Calculated properties

With GGA-PBEsol, we obtain for TaNbRuCo<sub>3</sub> (space group R3m) (under biaxial strain of +1.6% in the (11-20) plane) a strain normal to the (11-20) plane of -1.287 %.